First-principles data

Q: What does r2SCAN+rVV10 give for a free-standing 2D crystal of 2H-tungsten telluride (2-layer stack)?
A: The electron affinity is 3.8 eV.

Q: What does HSE06@PBE give for a free-standing 2D crystal of gallium(II) sulfide (GaS) (space group R3m) (3-layer stack)?
A: The electron affinity is 3.7 eV.